{"compound": "ReTiS3Se", "space_group": "R3m, rhombohedral", "method": "optB88-vdW", "density of states N(E) averaged over approximately EF ± 0.2 eV [states/eV per atom]": 0.695, "spin polarisation near the Fermi level [%]": 21.63, "largest atomic spin magnetic moment [Bohr magnetons]": 0.228}
{"compound": "Zn2Au2Sr3As4", "space_group": "P-3m1, trigonal", "method": "DFT-PBEsol", "density of states N(E) averaged over approximately EF ± 0.4 eV [states/eV per atom]": 0.107}